polar orthorhombic zirconium(IV) oxide, Liᵢ, atoms exchanged with reservoirs of the pure elements
functional: r2SCAN with HSE06 band edges
remark: a lower state may be missing; not checked against measurements
formation energy with Fermi level in mid gap: -0.68 eV
most stable charge with Fermi level in mid gap: 1 e

ordered Hf₀.₅Zr₀.₅O₂ (P2₁), Si_{O}, ordered alloy, 2a site coordinated by 2 Zr, 1 Hf and 1 O at an average distance of 2.21 Å, chemical potentials set to those of the pure elements
functional: HSE06 hybrid DFT
remark: an unsure finite-size correction; not checked against measurements
formation energy with Fermi level in mid gap: 5.18 eV
most stable charge with Fermi level in mid gap: 6 e
formation energy with Fermi level at valence band top (charge +6): -12.06 eV

anatase titanium(IV) oxide (I4₁/amd), Bi_{Ti}, atoms exchanged with reservoirs of the pure elements
functional: HSE06 hybrid DFT
remark: a hybrid suits this metal reservoir poorly; not checked against measurements
formation energy with Fermi level in mid gap: 7.58 eV
most stable charge with Fermi level in mid gap: 1 e
formation energy with Fermi level at valence band top (charge +1): 5.74 eV
formation energy with Fermi level at valence band top (charge -1): 10.99 eV

4H-carborundum, Hf_{C}, 2b site, 4 Si neighbours, mean distance 1.88 Å, μi = μi(elemental phase)
functional: HSE06 hybrid DFT
remark: a hybrid suits this metal reservoir poorly; not checked against measurements
formation energy with Fermi level in mid gap: 8.74 eV
most stable charge with Fermi level in mid gap: 2 e
formation energy with Fermi level at valence band top (charge +3): 5.42 eV
formation energy with Fermi level at valence band top (charge +2): 5.60 eV
formation energy with Fermi level at valence band top (charge +1): 7.51 eV
formation energy with Fermi level at valence band top (charge 0): 9.81 eV

molybdenite (moly disulfide) (P6₃/mmc), Ni_{Mo}, atoms exchanged with reservoirs of the pure elements
functional: HSE06 hybrid DFT
remark: a lower state may be missing; a hybrid suits this metal reservoir poorly; not checked against measurements
formation energy with Fermi level in mid gap: 4.65 eV
most stable charge with Fermi level in mid gap: -1 e
formation energy with Fermi level at valence band top (charge -1): 5.38 eV
formation energy with Fermi level at valence band top (charge -2): 6.66 eV

hafnium(IV) oxide (Pca2₁), Br_{O}, Wyckoff 4a site with 3 Hf + 1 O neighbours, mean distance 2.21 Å, chemical potentials set to the elemental phases
functional: rev-vdW-DF2 with HSE06 band edges
remark: not converged with the cell's size; not checked against measurements
formation energy with Fermi level in mid gap: 6.26 eV
most stable charge with Fermi level in mid gap: 1 e